Within DFT-PBEsol, In₅Zr₈N₁₁ [R3̄m] is found to have a volume of 14.9 Å³/atom.